First-principles data

* Li2TaNbO6 [P4mm]: DFT (r2SCAN) largest linear electro-optic coefficient 19.7 pm/V, maximum electro-optic figure of merit n³r 163 pm/V, maximum electro-optic figure of merit n³r/ε (ε along the field) 8.18 pm/V
* AgZn2GaS4 [No. 121]: DFT (r2SCAN) largest linear electro-optic coefficient 2.59 pm/V, maximum electro-optic figure of merit n³r 36.6 pm/V, maximum electro-optic figure of merit n³r/ε (ε along the field) 4.14 pm/V
* SrScPO [Pmc21]: DFT (r2SCAN) largest linear electro-optic coefficient 6.77 pm/V, maximum electro-optic figure of merit n³r 79.6 pm/V, maximum electro-optic figure of merit n³r/ε (ε along the field) 8.02 pm/V
* LaAg2BiO2S2 [No. 99]: DFT (r2SCAN) largest linear electro-optic coefficient 54.1 pm/V, maximum electro-optic figure of merit n³r 1159 pm/V, maximum electro-optic figure of merit n³r/ε (ε along the field) 13.6 pm/V
* Ga3O3(PO4) [No. 160]: DFT (r2SCAN) largest linear electro-optic coefficient 1.04 pm/V, maximum electro-optic figure of merit n³r 5.97 pm/V, maximum electro-optic figure of merit n³r/ε (ε along the field) 0.69 pm/V
* LaInTeO6 [P312]: DFT (r2SCAN) largest linear electro-optic coefficient 1.65 pm/V, maximum electro-optic figure of merit n³r 12.0 pm/V, maximum electro-optic figure of merit n³r/ε (ε along the field) 0.89 pm/V
* ZnGaAsS [No. 160]: DFT (r2SCAN) largest linear electro-optic coefficient 2.25 pm/V, maximum electro-optic figure of merit n³r 46.1 pm/V, maximum electro-optic figure of merit n³r/ε (ε along the field) 4.32 pm/V
* AgAlTeSe [I212121]: r2SCAN and r2SCAN+rVV10 largest linear electro-optic coefficient 3.00 pm/V, maximum electro-optic figure of merit n³r 54.2 pm/V, maximum electro-optic figure of merit n³r/ε (ε along the field) 5.96 pm/V